First-principles data

With r2SCAN meta-GGA, we obtain for RhPd2As6 in Pbca, No. 61 a ΔEf of -0.4 eV atom⁻¹.
Calculations on HfNTe in R-3m, No. 166 with r2SCAN meta-GGA yield a net magnetization of 0.0 μB per atom.
With r2SCAN meta-GGA, we obtain for the (30-31) surface of AcCo2Al9 in P6/mmm, No. 191 (no spin) a surface energy σ of 1.4 J/m2.
Calculations on the (001) surface of Mo4Cr4Re4Si23 in C2, No. 5 (no spin) with r2SCAN meta-GGA yield a surface energy σ of 2.1 J/m2.